DFT results

We ran GGA-PBE on Ba3V2S8 in R-3m (no spin) and found that its ΔH_f is -1.5 eV per atom. When the vanadium oxide V5O11 in C2/m is calculated with r²SCAN, the ΔH_f is -2.5 eV per atom.